Computed values

r²SCAN run on S substituting for Ge in atomic layer 2 (site 3, coordinated by 1 Ti, 3 Ge and 1 Si) in wide sample 5 of the interface between Si₀.₅Ge₀.₅ and amorphous Ti₀.₅₀(Si,Ge)0.50 finished: ΔV on dopant incorporation = -4.07 Å3, energy change remaining after removal of the dopant = 0.00035 eV, absolute value of the volume change that persists after the dopant is removed = 0.048 Å3
BEEF-vdW (VASP, free layers: 2, layers: 4) run on oxygen on Pt(111) at +3% strain finished: ΔE_ads(O, θ = 1/4 ML) = -1.30 eV, energy of adsorption of additional oxygen from 1/4 up to 1/2 monolayer coverage = -0.808 eV, adsorption energy E_ads of the O added between 1/2 and 1 ML = 0.153 eV, work function change at 1/4 ML = 0.22 eV
r²SCAN run on As for Si in plane 2 (site 4, with 3 Ti and 3 Si as neighbours) at a contact of amorphous Ti0.50Si0.50 on Si, sample 17 finished: ΔV on dopant incorporation = 3.34 Å3, energy change remaining after removal of the dopant = -4e-05 eV, absolute value of the volume change that persists after the dopant is removed = 0.14 Å3
ωB97M-V (PySCF, basis: jun-cc-pV(Q+d)Z) run on H2(H3C)Si-OSi(OH)3 finished: BDE(Si–O) = 5.856 eV, F-atom reaction energy = -0.808 eV
r²SCAN run on Σ9(114) Cu with S_i at GB site 1 finished: segregation energy per defect = -0.231 eV, γ_GB = 0.596 J/m², excess free volume = 0.837 angstrom, area-specific resistance = 0.4835 fΩ m²
PET-MAD (a learned potential) run on S hopping along Si⁰-Si²⁺-CH2(for O) at a Si(111)/SiO2 interface, model C (entry 45: Si-Si 2.42 Å, Si-O-Si 139°) finished: total-energy change for the migration step = 0.740 eV, diffusion barrier = 3.22 eV
PET-MAD (a learned potential, unrelaxed) run on Sb-for-Si substitution in layer 4 of wide a-Ti₀.₅₀(Si,Ge)0.50/Si₀.₅Ge₀.₅ interface sample 6 (site 1, NN: 1 Ge + 3 Si) finished: energy of segregation from the bulk = -0.0215 eV
r²SCAN (our DFT code, on a learned potential's structure) run on (11-23) ruthenium grain boundary (form 2) containing an interstitial sulfur impurity at position 1 finished: area-specific resistance = 0.6843 fΩ m²
HSE run on germanium migrating across the O–Si(IV)–O unit around site 79 in SiO₂ glass (model A, 137° and 138° Si–O–Si bridges) finished: total-energy change for the migration step = 0.00283 eV, diffusion barrier = 1.35 eV
PET-MAD (a learned potential) run on oxygen on +3.5%-strained Ti_ML/Rh/Ir(111) finished: ΔE_ads(O, θ = 1/4 ML) = -6.61 eV, energy of adsorption of additional oxygen from 1/4 up to 1/2 monolayer coverage = -6.49 eV, adsorption energy E_ads of the O added between 1/2 and 1 ML = -6.00 eV, ν_⊥(O) at 1/4 ML = 532 cm-1
PET-MAD (a learned potential, unrelaxed) run on amorphous Ti₀.₆₂Si₀.₃₈ contact on Si (sample 2) with Sn in place of the Si atom at site 5 in the film (adjacent to 8 Ti and 1 Si) finished: energy of segregation from the bulk = 0.673 eV
PET-MAD (a learned potential) run on O/Fe(1 ML)/Os(0001) finished: ΔE_ads(O, θ = 1/4 ML) = -4.81 eV, energy of adsorption of additional oxygen from 1/4 up to 1/2 monolayer coverage = -4.48 eV, adsorption energy E_ads of the O added between 1/2 and 1 ML = -3.85 eV, ν_⊥(O) at 1/4 ML = 472 cm-1
r²SCAN (VASP, relaxed, force limit: 0.01) run on amorphous Ti₀.₅₀Si₀.₅₀ contact on Si (sample 7) with Se in place of the Si atom at site 8 in the film (adjacent to 8 Ti and 1 Si) finished: energy of segregation from the bulk = -1.73 eV, electron injection barrier shift = -0.0201 eV, ΔV on dopant incorporation = 1.75 Å3
a tunnelling model on r²SCAN (VASP, relaxed) run on substitutional S on Si site 8 of plane 4, with 4 Si nearest neighbors, in wide sample 7 of an amorphous Ti₀.₅₀Si₀.₅₀ contact to Si finished: log₁₀ of contact resistivity ρ_c in Ω-cm² = -9.40
HSE run on As migration along Si³⁺–O–Ge (Ge substituting for Si³⁺) at the Si(001)/SiO₂ interface (model B, across bridge 6, Si–O–Si angle 137°) finished: energy of formation relative to the atom in the silicon crystal = 4.18 eV, total-energy change for the migration step = -0.526 eV
r²SCAN (VASP, relaxed) run on B_Si at the a-Zr₀.₅₀Si₀.₅₀/Si contact (sample 2, plane 2, site 2, neighbours: 1 Zr, 4 Si) finished: energy of segregation from the bulk = -0.683 eV, electron injection barrier shift = 0.389 eV, ΔV on dopant incorporation = -19.9 Å3
PET-MAD (a learned potential) run on oxygen adlayer on an Os(0001) slab strained by +4% finished: ΔE_ads(O, θ = 1/4 ML) = -3.85 eV, energy of adsorption of additional oxygen from 1/4 up to 1/2 monolayer coverage = -3.33 eV, adsorption energy E_ads of the O added between 1/2 and 1 ML = -2.72 eV, ν_⊥(O) at 1/4 ML = 485 cm-1
r²SCAN (VASP, free layers: 2, layers: 4) run on oxygen adlayer on a Ru(0001) slab strained by +9% finished: ΔE_ads(O, θ = 1/4 ML) = -3.48 eV, ν_⊥(O) at 1/4 ML = 394 cm-1
PET-MAD (a learned potential) run on Si diffusion step along the Si(I)-O-Si(IV) bridge at the Si(110)-SiO₂ boundary (structure A, across 28, 150° Si-O-Si angle) finished: energy of formation relative to the atom in the silicon crystal = 2.18 eV, total-energy change for the migration step = 0.527 eV
r²SCAN run on a Σ5(310) grain boundary in Cu with C in hole 1 finished: segregation energy per defect = -0.61 eV, γ_GB = 0.485 J/m², excess free volume = 0.407 angstrom, area-specific resistance = 0.6157 fΩ m²
the mean of r²SCAN and BEEF-vdW run on O adsorbed on monolayer Re on Os(0001) under +2% strain finished: ΔE_ads(O, θ = 1/4 ML) = -3.62 eV, energy of adsorption of additional oxygen from 1/4 up to 1/2 monolayer coverage = -3.45 eV, adsorption energy E_ads of the O added between 1/2 and 1 ML = -3.13 eV, work function change at 1/4 ML = -0.05 eV, ν_⊥(O) at 1/4 ML = 529 cm-1, energy of interchanging the first and second layers of the O-covered surface = 0.26 eV per atom
r²SCAN (VASP, relaxed) run on B-doped a-Ti₀.₃₃(Si,Ge)0.67/Si₀.₅Ge₀.₅ contact (sample 4, dopant on Ge site 3 in plane 5, with 1 Ge and 3 Si neighbors) finished: energy of segregation from the bulk = -0.217 eV, electron injection barrier shift = 0.970 eV, ΔV on dopant incorporation = -12.8 Å3
PET-MAD (a learned potential) run on oxygen on Y(0001) at +6.5% strain finished: ΔE_ads(O, θ = 1/4 ML) = -7.56 eV, energy of adsorption of additional oxygen from 1/4 up to 1/2 monolayer coverage = -7.39 eV, adsorption energy E_ads of the O added between 1/2 and 1 ML = -7.20 eV, ν_⊥(O) at 1/4 ML = 199 cm-1
PET-MAD (a learned potential) run on a Σ13(510) grain boundary in W with B in hole 1 finished: segregation energy per defect = -4.15 eV, excess free volume = 0.347 angstrom